At the HSE06 with spin–orbit coupling level, the InAs/AlAs0.25Sb0.75 heterojunction on a (001) InAs substrate shows an electron barrier from the first layer into the second of 1.22 eV, a hole barrier from the first layer into the second of -0.107 eV, a computed first layer's gap of 0.300 eV and a computed second layer's gap of 1.41 eV.

According to r²SCAN+rVV10, cubic Ar(100) with a cubic BaNbO3(100) overlayer (remark: this method failed a lab check: work of separation) has a work of separation of 0.180 J/m².

At the r²SCAN+rVV10 level, hexagonal NiAs(10-10) with a fcc Ag(111) overlayer shows a work of separation of 1.70 J/m², a shortest distance across of 2.56 Å and a contact potential of -0.468 eV.

According to r²SCAN0, Be2HfF8 in P4/nnc, no. 126 has a volume of 11.8 Å³/atom.

According to r²SCAN, the CsCl-type YRh(110) surface has a surface energy of 1.41 J/m2.

At the r²SCAN+rVV10 with HSE06 band edges level, the cubic GaSb(110)/rhombohedral RbHoSe2(10-14) heterointerface (remark: 4f levels left out) shows a valence offset (film less substrate) of 1.14 eV and a conduction offset (film less substrate) of -0.814 eV.

According to r²SCAN, the Ag(K) alloy at 750 K has a free energy of segregation to grain boundaries of -0.771 eV, a segregation energy at the deepest site of -0.980 eV and a volume added per dissolved atom of 15.1 Å³.

At the r²SCAN+rVV10 level, orthorhombic CrSBr(001) with a trigonal MgI2(0001) overlayer shows a work of separation of 0.188 J/m², a shortest distance across of 3.84 Å and an interface dipole of -0.0379 eV.